DFT results

Ag2CaCl4 [C2/m] by r2SCAN => Debye temperature (elastic) 158.8 K
YCr4C4 [I4/m] by SevenNet-0 (machine-learned potential) => lowest ω_opt(Γ) (< 0 if imaginary) 142.1 cm^-1
c-BP by PBEsol => ΔHf -0.44 eV atom⁻¹; vs experiment: formation enthalpy = -27.6 kcal/mol, or -0.598 eV/atom (cubic, 298 K)
BiTaO4 [P2/c], on the lattice of InTaO4 by r²SCAN+rVV10 => computed band-gap energy 2.81 eV; vs experiment: unstrained BiTaO4 (phase not stated): band gap = 2.7 eV
Mg2Pt9Ru [P4/mmm] by HISS => atomic volume 14.8 Å^3/atom
Ga4Al3As7 [C2], C2 order with 62% unlike pairs by mBJ => direction-averaged hole mass mh (harmonic mean) 0.238 mₑ
Pb5SnS5Se [Pm] by MS-PBEl (remark: doubtful: the gap is so narrow that the bands may be inverted) => direction-averaged hole mass mh (harmonic mean) 0.118 mₑ
Sc3Sn [Pm-3m] by SCAN => atomic volume 22.7 Å^3/atom